DFT results

Formula & Space group & System & Theory & Change of the net moment by a vacancy [μB] \\
\hline
Al$_2$VO$_4$ & P4$_1$22 & $\mathrm{v_{V}}^{0}$ defect & r²SCAN & 1.55 \\